DFT results

Formula & Symmetry & System & Method & Remark & Configurational energy (P3m1 ordering taken as zero) [meV atom⁻¹] \\
\hline
trigonal Ti$_3$VC$_2$P$_2$ & P$\bar{3}$m1 & - & LDA & doubtful: it includes the strain energy of another functional's geometry & -0.507 \\
trigonal ordered Hf$_{1.5}$Ti$_{0.5}$CS & P$\bar{3}$m1 & ordered P$\bar{3}$m1 structure with 5% unlike-atom pairs & LDA & doubtful: it includes the strain energy of another functional's geometry & -0.779 \\
AgAuCu3In & P-3m1 & P-3m1 order with 0% unlike pairs & rev-vdW-DF2 & doubtful: it includes the strain energy of another functional's geometry & 22.95 \\
HfAlNbN3 & No. 164 & P-3m1 order with 33% unlike pairs & HSE12s & doubtful: it includes the strain energy of another functional's geometry & 25.42 \\
hexagonal Au$_2$SnBi & P$\bar{6}$m2 & ordered P$\bar{6}$m2 structure with 100% unlike-atom pairs & PET-OMat-S (machine-learned potential) & - & 9.146 \\
hexagonal ordered Hf$_{1.5}$Ti$_{0.5}$BiAs & P$\bar{6}$m2 & - & r2SCAN+SOC & doubtful: it includes the strain energy of another functional's geometry & 1.716 \\
trigonal Ti$_3$TaAl$_2$N$_2$ & P$\bar{3}$m1 & ordered P$\bar{3}$m1 structure with 0% unlike-atom pairs & TM & doubtful: it includes the strain energy of another functional's geometry & 8.651 \\
trigonal Mg$_4$BC & P$\bar{3}$m1 & ordered P$\bar{3}$m1 structure with 100% unlike-atom pairs & HSE06 & doubtful: it includes the strain energy of another functional's geometry & -0.152 \\
Pb3SnCd2Te6 & P-3m1 & P-3m1 order with 0% unlike pairs & HSE06 & - & -0.155 \\
orthorhombic ordered GaSb$_{0.5}$As$_{0.5}$ & Pmn2$_1$ & - & PET-OMat-S (machine-learned potential) & - & -9.083 \\
trigonal Nb$_3$TiSi$_2$Sn$_2$ & P$\bar{3}$m1 & ordered P$\bar{3}$m1 structure with 5% unlike-atom pairs & M06-SX & doubtful: it includes the strain energy of another functional's geometry & 0.862 \\
WSSe & P-6m2 & P-6m2 order with 7% unlike pairs & PET-OMAD-S+D3(BJ) (machine-learned potential) & - & 0.190 \\
hexagonal ordered Hf$_{1.5}$Zr$_{0.5}$CS & P$\bar{6}$m2 & ordered P$\bar{6}$m2 structure with 15% unlike-atom pairs & r2SCAN-L & doubtful: it includes the strain energy of another functional's geometry & 1.327 \\
hexagonal WTiCrC$_3$ & P$\bar{6}$m2 & ordered P$\bar{6}$m2 structure with 0% unlike-atom pairs & PET-OMat-S (machine-learned potential) & - & 26.12 \\
trigonal ordered Zr$_{0.75}$Ti$_{0.25}$Sb & P$\bar{3}$m1 & - & mBEEF & doubtful: it includes the strain energy of another functional's geometry & 2.827 \\
orthorhombic ordered MgSe$_{0.5}$Te$_{0.5}$ & Pmc2$_1$ & ordered Pm structure with 67% unlike-atom pairs & MACE-MPA-0 (machine-learned potential) & doubtful: a label or description may not fit the structure that was computed & -13.48 \\
trigonal ordered Hf$_{0.75}$Zr$_{0.25}$Sb$_{0.5}$As$_{0.5}$ & P$\bar{3}$m1 & ordered P$\bar{3}$m1 structure with 5% unlike-atom pairs & PET-MAD-S 1.6 (machine-learned potential) & - & 2.361 \\
IrCoCu2Al6 & No. 164 & P-3m1 order with 0% unlike pairs & MACE-MPA-0 (machine-learned potential) & - & 0.578 \\
trigonal HfNbMo$_2$N$_4$ & P$\bar{3}$m1 & ordered P$\bar{3}$m1 structure with 0% unlike-atom pairs & OFR2 & doubtful: it includes the strain energy of another functional's geometry & -3.643 \\
orthorhombic TiAlN$_2$ & Pmmn & - & HSE06 & doubtful: it includes the strain energy of another functional's geometry & -123.4 \\
trigonal MoRuIrO$_6$ & P$\bar{3}$m1 & ordered P$\bar{3}$m1 structure with 0% unlike-atom pairs & LDA & doubtful: it includes the strain energy of another functional's geometry & -0.081 \\
hexagonal ScHf$_3$C$_2$Te$_2$ & P$\bar{6}$m2 & - & MS2 & doubtful: it includes the strain energy of another functional's geometry & -0.711 \\
trigonal ordered Hf$_{1.5}$Zr$_{0.5}$InC & P$\bar{3}$m1 & ordered P$\bar{3}$m1 structure with 0% unlike-atom pairs & BEEF-vdW & doubtful: it includes the strain energy of another functional's geometry & 0.946 \\